Simulation summary

formula  case  method  remark  FM slab spin moment difference, coated minus uncoated [μB per molecule]
bare Ni(111)  ordered monolayer of the alkyne C20H38 (R-C≡CH → RCC* + ½ H2, R = octadecyl), 4.81 molecules per nm², 1 per cell  rev-vdW-DF2  not checked against measurements; uncertain by about 0.2 μB  -1.6
bare (0001)-oriented cobalt surface  ordered monolayer of the carboxylic acid C7H5F9O2 (R-COOH → RCOO* + ½ H2, R = 1H,1H,2H,2H-perfluorohexyl), coverage 2.72 molecules nm⁻², 1 per surface cell  r²SCAN+rVV10 on rev-vdW-DF2 geometries  not checked against measurements; uncertain by about 0.2 μB  0.7